Simulation summary

With r2SCAN+rVV10, we obtain for C4H6N2O6 [P-1, #2] a ΔEf of -0.80 eV per atom.
With DFT-r2SCAN, we obtain for HfTi3N2 [P-3m1] a ΔEf of -1.40 eV per atom.
Calculations on the scandium ruthenium silicide Sc2Ru5Si3 [P4/mbm, #127] with DFT-r2SCAN yield a ΔEf of -0.79 eV per atom.
With DFT-r2SCAN, we obtain for ordered Cs0.5Rb0.5CdF3 [P4/mmm, #123] a ΔEf of -2.72 eV per atom.